formula; space group; system; theory; remark; work function [eV]
Cr5NiS8; P-1; (100) surface, 10.1 Å film; vdW-DF-cx; not the ground state; 5.15
rhombohedral Au₂SnSb₂ (0001); R3̄m; 8.0 Å film; r2SCAN meta-GGA; -; 4.43
Mo2Ru4CuAl; R-3m; (11-20) surface, 8.5 Å film; HSE06 hybrid DFT; -; 4.83
orthorhombic HfPt₃Pd₄ (010); Immm; 9.9 Å film; r²SCAN+SOC; -; 4.86